Computed values

SrRhSi<sub>2</sub> [Cmcm, orthorhombic] / r2SCAN / mean Bader charge on strontium atoms 1.36 e / mean Bader charge on rhodium atoms -1.47 e / mean Bader charge on silicon atoms 0.05 e